Calculated properties

At the GGA-PBEsol level, As$_2$SeOBr$_2$ (Pm, No. 6) (remark: doubtful: it includes the strain energy of another functional's geometry) shows a formation energy of -0.5 eV/atom.

At the HSE level, Cd$_5$Hg$_3$S$_7$Te (Cm, No. 8) shows a formation energy of -0.5 eV/atom.